Crystal; Symmetry; System; Method; Remark; Result; lab value
Zr2Sn2SSe7; Cm; -1.5% biaxial strain in the (100) plane; LDA; doubtful; density of electronic states g(E) within roughly 0.4 eV on either side of the Fermi level 0.253 states/eV per atom; -
trigonal ZrWVC3; P3m1; -; PET-OMAD-S (machine-learned potential); without LO-TO splitting; highest-frequency Γ mode without LO–TO splitting 700 cm^-1; -
trigonal Sb6TeSe5; P3m1; -; B3LYP; doubtful: the step to a band edge, which was taken from another method's bands, may not hold here; computed band-gap energy 0.75 eV; -
monoclinic InCu7O4; C2/m; -; PBE; -; electron effective mass 0.22 m_0; -
Ni2Ge; P63/mmc; on the lattice of Pd2Ge; PBE; -; net spin moment 0.03 μB/atom; -
trigonal In4Ga2P3Sb3; P3m1; -; r2SCAN+rVV10; doubtful: it includes the strain energy of another functional's geometry; formation enthalpy -0.25 eV per atom; -
rhombohedral La2CoNiSe6; R-3; -; MACE-MPA-0 (machine-learned potential); -; mean atomic volume 21.6 Å³ per atom; -
calcite-type SrCO3; R-3c; +1.5% uniaxial strain along [1-100]; r2SCAN; -; "cell length a 5.272 Å; cell length c 18.26 Å; ρ 3.383 g/cc; average nearest-neighbor distance ⟨d_NN⟩ 1.539 Å; shortest C nearest-neighbour distance 1.293 Å; longest C–neighbour distance in the first coordination sphere 1.293 Å"; unstrained SrCO3 (strontianite, Pnma): density 3.7 g/cm³
Ba3HfSn2O9; P4/mmm; -3% biaxial strain in the (001) plane, other dimensions held; r2SCAN; -; "average nearest-neighbor distance ⟨d_NN⟩ 2.190 Å; shortest Ba nearest-neighbour distance 2.847 Å; longest Ba–neighbour distance in the first coordination sphere 2.896 Å"; -
double perovskite Ba2LaIrO6; R-3; -; HSE06; -; net spin moment 0.20 μB/atom; -
wurtzite ZnO; P63mc; -0.5% uniaxial strain along [11-20]; Tersoff (force field); -; lowest zone-centre optic mode frequency (negative when imaginary) 108.1 cm^-1; -
orthorhombic MgNi2B2O6; Pnnm; -; PBE+U; -; net spin moment 0.00 μB/atom; -
La2PbSnSe6; I4/m; -; PBE; -; mean atomic volume 29.9 Å³ per atom; -
FeAl; Pm-3m; -; PBEsol; -; net spin moment 0.34 μB/atom; -
cubic Ta3Ni2Si; Fd-3m; at 7.5 GPa; MACE-MPA-0 (machine-learned potential); -; mean atomic volume 14.1 Å³ per atom; -
cubic Nb4C3N; Pm-3m; on the lattice of Zr4C3N; PBEsol; doubtful; density of electronic states g(E) within roughly 0.2 eV on either side of the Fermi level 0.446 states/eV per atom; -
TiTa3Co8; P-4m2; -; r2SCAN; doubtful: it includes the strain energy of another functional's geometry; formation enthalpy -0.11 eV per atom; -
cubic Tl2AgTiF6; Fm-3m; -; PET-OMat-S (machine-learned potential); -; mean atomic volume 17.7 Å³ per atom; -
orthorhombic HfNb2Si3; Cmmm; -; PBEsol; -; formation enthalpy -0.44 eV per atom; -
monoclinic WMoN2; C2/m; +0.5% uniaxial strain along [010]; MACE-MPA-0 (machine-learned potential); -; "energy difference ΔE with respect to the unstrained lattice 0.415 meV per atom; uniaxial stress σ (positive in tension) 2.680 GPa"; -
hexagonal PbHgSeTe; P63mc; -; PBE+D3(BJ); -; formation enthalpy -0.08 eV per atom; -
orthorhombic GeTi2O6; C222; -; PBE; -; formation enthalpy -2.55 eV per atom; -
orthorhombic HfZr3O8; Amm2; +1.5% uniaxial strain along [100], other dimensions held; PBEsol; doubtful; hole effective mass m_h* harmonically averaged over directions 1.504 m_0; -
Sc2InN3; P-3m1; -; PW91; doubtful: it includes the strain energy of another functional's geometry; relative energy taking the C2/m atomic ordering with 44% unlike-species pairs as zero -4.940 meV per atom; -
tetragonal WMoO4; P-421m; -; PBEsol; -; computed band-gap energy 0.00 eV; -
Li3N; P6/mmm; -0.5% uniaxial strain along [0001]; PBEsol; -; mean transverse strain ε_trans 0.022 %; -
orthorhombic copper manganese tin selenide; Amm2; -; PBE; -; mean atomic volume 24.3 Å³ per atom; -
HfW2S3Se3; -; nanosheet, +1% biaxial strain in its plane; HSE06@PBE; -; ionisation energy 5.86 eV; -
SrBaZr2O6; P4/mmm; -; PBEsol; -; electron effective mass 0.48 m_0; -
monoclinic Si8C5Ge3; Pm; at 20 GPa; PBEsol; -; mean atomic volume 11.9 Å³ per atom; -
In3P2As; Cc; -; PBE; -; electron effective mass 0.03 m_0; -
hexagonal vanadium carbide; P-6m2; -2% biaxial strain in the (0001) plane; r2SCAN; -; computed band-gap energy 0.00 eV; unstrained VC (NaCl type, Fm-3m): band gap 0 eV (a metal, no gap)